DFT results

amorphous SiO2 with 4.1 OH per nm², reaction O-H* + HfCl4 → O-HfCl3* + HCl at a full inhibitor layer of tris(dimethylamino)(methyl)silane (bound by SiMe(NMe2)3 + H* → SiC5H15N2* + C2H7N; 1.4 per nm²), less one molecule per cell,, 1.45 nm² cell by HSE06-D3(BJ)//r2SCAN+rVV10 (remark: not checked against measurements; one patch of a glass that a learned potential made; the slab has a lower form) → transition-state energy (relative to the separated reactants) -0.90 eV, activation barrier (from the adsorbed state) 0.64 eV, shift of the transition-state energy by the inhibitor (inhibited less uninhibited surface, each at its best site) -0.16 eV, reaction energy (from the separated reactants to the adsorbed products) -1.24 eV, reaction energy (from the separated reactants to the separated products) -0.79 eV
fluorinated wurtzite ZnO(10-10), with 11.9 F per nm², ligand transfer F* + Al(C2H5)3 → C2H5* + AlF(C2H5)2, which hands C2H5 to a top Zn atom (originally bonded to 4 F and 1 O), 1.34 nm² cell by rev-vdW-DF2//r2SCAN+rVV10 (remark: r2SCAN+rVV10 missed its lab check on barriers; a higher saddle may lie on the way; a lower path may exist; the surface is metastable, as it has a lower form) → transition-state energy (relative to the separated reactants) -1.09 eV
TiN (100), bare, reaction Mo(PhEt)2 → Mo(PhEt)* + PhEt* (Mo(PhEt)2 = bis(ethylbenzene)molybdenum) at a full inhibitor layer of bis(dimethylamino)dimethylsilane (bound by SiMe2(NMe2)2 → SiC4H12N* + C2H6N*; 1.1 per nm²), slab cell with a surface area of 1.78 nm² by rev-vdW-DF2//r2SCAN+rVV10 (remark: not checked against measurements; a structure isn't fully relaxed; from a constrained structure, not a true saddle) → transition-state energy (relative to the separated reactants) 4.03 eV, shift of the transition-state energy by the inhibitor (inhibited less uninhibited surface, each at its best site) 3.82 eV
a-Si₃N₄ with 4.3 NH₂/nm² and 4.3 NH/nm², reaction Ru(tmm)(CO)3 → Ru(tmm)(CO)2* + CO (Ru(tmm)(CO)3 = tricarbonyl(trimethylenemethane)ruthenium) at a full inhibitor layer of benzenethiol (bound by PhSH + NH2* → C6H5S* + NH3; 3.4 per nm²), less one molecule per cell,, slab cell with a surface area of 1.16 nm² by ωB97M-V//r2SCAN+rVV10 (remark: not checked against measurements; an unconfirmed saddle; its edge-sharing tetrahedra may be unusually reactive; one patch of a glass that a learned potential made; the slab has a lower form) → transition-state energy (relative to the separated reactants) 1.70 eV, activation barrier (from the adsorbed state) 2.31 eV, shift of the transition-state energy by the inhibitor (inhibited less uninhibited surface, each at its best site) 0.85 eV
hydrogenated amorphous silicon carbonitride (SiCN:H) with 39% H (modelled as Si36N22C28H54), reaction Si-C + HF → Si-F + H-C of one molecule with one Si-C bond, at one 1.91 Å bond picked as typical, with the attacked Si bonded to 1 N and 3 C, and the leaving C to 4 Si at angles of 99°, 102° and 108° to the bond by PBE0-D3(BJ) on r2SCAN+rVV10 geometries (remark: barely checked against measurements; the glass is a bond-switching model; probably about 0.2 eV too low, to judge by coupled cluster on molecules) → transition-state energy (relative to the free gas and the empty glass) 1.80 eV, activation barrier (from the molecule's lowest state beside the bond) 2.10 eV
clean W(110), reaction AlEt3 → AlEt2* + Et* (AlEt3 = triethylaluminium) at a full inhibitor layer of aniline (bound by aniline → C6H6N* + ½ H2; 2.0 per nm²), less one molecule per cell,, slab cell with a surface area of 1.48 nm² by optB88-vdW//r2SCAN+rVV10 (remark: not checked against measurements; an unconfirmed saddle) → transition-state energy (relative to the separated reactants) -2.04 eV, activation barrier (from the adsorbed state) 0.10 eV, shift of the transition-state energy by the inhibitor (inhibited less uninhibited surface, each at its best site) 0.11 eV
bare C54 TiSi₂(001) surface, reaction Hf(OiPr)4 → C12H27HfO4* + H* (by C-H scission; Hf(OiPr)4 = tetraisopropoxohafnium), slab cell with a surface area of 1.57 nm² by RPBE//r2SCAN+rVV10 (remark: r2SCAN+rVV10 missed its lab check on barriers; the slab has a lower form) → transition-state energy (relative to the separated reactants) 0.56 eV
clean Ru(0001), reaction MoO2Cl2 → MoOCl2* + O* at a full inhibitor layer of trimethoxy(propyl)silane (bound by Si(nPr)(OMe)3 → SiC6H15O3* + ½ H2; 1.9 per nm²), slab cell with a surface area of 1.57 nm² by r2SCAN+rVV10 (remark: not checked against measurements; the inhibitors move aside, over an unknown barrier; the top may be a constrained point on the way into the layer) → transition-state energy (relative to the separated reactants) -1.29 eV, shift of the transition-state energy by the inhibitor (inhibited less uninhibited surface, each at its best site) 1.78 eV
OSG network (SiCOH) of composition Si₃₀C₁₀O₅₅H₃₀ with a third as many CH3 groups as silicon atoms, reaction Si-CH3 + H2O → Si-OH + CH4 of one molecule with one Si-CH3 bond, average of 3 typical bonds by PBE0-D3(BJ) on r2SCAN+rVV10 geometries (remark: barely checked against measurements; the glass is a bond-switching model; probably about 0.2 eV too low, to judge by coupled cluster on molecules) → transition-state energy (relative to the free gas and the empty glass) 1.86 eV, activation barrier (from the molecule's lowest state beside the bond) 2.23 eV
disordered RuO₂ on Ru(0001) with an OH density of 3.8 nm⁻² (ruthenium native-oxide model), reaction RuO4 → RuO3* + O*, slab cell with a surface area of 1.57 nm² by RPBE//r2SCAN+rVV10 (remark: r2SCAN+rVV10 missed its lab check on barriers; its electronic state is in doubt; one patch of a glass that a learned potential made) → transition-state energy (relative to the separated reactants) 0.66 eV
OH-terminated amorphous HfO₂ (6.7 OH nm⁻²), reaction O-H* + Hf(MeCp)2Me(OMe) → O-Hf(MeCp)2(OMe)* + CH4 (Hf(MeCp)2Me(OMe) = methoxo(methyl)bis(methylcyclopentadienyl)hafnium) at a full inhibitor layer of acetic acid (bound by AcOH + OH* → C2H3O2* + H2O; 6.7 per nm²), less one molecule per cell,, slab cell with a surface area of 1.19 nm² by ωB97M-V//r2SCAN+rVV10 (remark: not checked against measurements; a lower path may exist; a spectator ligand has slipped on or left its metal; a surface atom is drawn up, over an unknown barrier; an unconfirmed saddle; one patch of a glass that a learned potential made) → transition-state energy (relative to the separated reactants) 1.02 eV, activation barrier (from the adsorbed state) 1.90 eV, shift of the transition-state energy by the inhibitor (inhibited less uninhibited surface, each at its best site) 1.51 eV
amorphous SiBCN containing 8 atomic percent hydrogen (modeled as Si₂₈B₂₄N₅₄C₈H₁₀), reaction Si-N + H2 → Si-H + H-N of one molecule with one Si-N bond, lowest obtained in a survey of bonds of the same type by PBE0-D3(BJ) on r2SCAN+rVV10 geometries (remark: barely checked against measurements; the glass is a bond-switching model; this glass's gap and easiest reactions may be those of defects; probably about 0.2 eV too low, to judge by coupled cluster on molecules; the molecule may have easier ways to react) → transition-state energy (relative to the free gas and the empty glass) 0.71 eV
clean Cu(111), reaction [C6H6N]* + Hf(OtBu)4 → OtBu* + [C6H6N]Hf(OtBu)3 (Hf(OtBu)4 = tetrakis(tert-butoxo)hafnium) at a full inhibitor layer of aniline (bound by aniline → C6H6N* + ½ H2; 5.4 per nm²), less one molecule per cell,, slab cell with a surface area of 1.48 nm² by optB88-vdW//r2SCAN+rVV10 (remark: not checked against measurements; a higher saddle may lie on the way; a surface atom is drawn up, over an unknown barrier; an inhibitor lifts off the surface, over an unknown barrier; an unconfirmed saddle) → transition-state energy (relative to the separated reactants) 1.36 eV, activation barrier (from the adsorbed state) 2.53 eV
Si₂₇C₁₈O₄₅H₅₄ model of organosilicate glass (SiCOH) with a methyl-to-silicon ratio of 2:3, reaction Si-O + H2O → Si-OH + H-O of one molecule with one Si-O bond, average of 3 typical bonds by r2SCAN+rVV10 (remark: barely checked against measurements; the glass is a bond-switching model; probably about 0.2 eV too low, to judge by coupled cluster on molecules) → transition-state energy (relative to the free gas and the empty glass) 1.38 eV, activation barrier (from the molecule's lowest state beside the bond) 1.82 eV
amorphous GeS2, reaction Ge-S + HF → Ge-F + H-S of one molecule with one Ge-S bond, lowest found in a search over such bonds by rev-vdW-DF2 on r2SCAN+rVV10 geometries (remark: barely checked against measurements; a learned potential made the glass; probably about 0.2 eV too low, to judge by coupled cluster on molecules; the molecule may have easier ways to react; includes a lasting rearrangement of the glass; a higher saddle may lie on the way) → transition-state energy (relative to the free gas and the empty glass) 0.00 eV
BPSG dielectric containing three boron and two phosphorus atoms per 14 silicon atoms (represented by Si₂₈B₆P₄O₇₅), reaction Si-O + NH3 → Si-NH2 + H-O of one molecule with one Si-O bond, lowest obtained in a survey of bonds of the same type by r2SCAN on r2SCAN+rVV10 geometries (remark: barely checked against measurements; the glass is a bond-switching model; probably about 0.2 eV too low, to judge by coupled cluster on molecules) → transition-state energy (relative to the free gas and the empty glass) 0.33 eV